[r2SCAN+rVV10 on rescaled rev-vdW-DF2 geometries] Cu substituting for one Si atom in the top layer of the Ni/Si-terminated NiSi(010) surface, indexed with b < a < c (remark: the same calculation in rev-vdW-DF2 missed its lab check on pure metals): substitutional formation energy E_form (Cu supplied by solid copper, Si removed to solid silicon) = 1.02 eV, solute segregation energy (zero at the corresponding site 5.0 Å deep, negative where this site is more stable) = -0.29 eV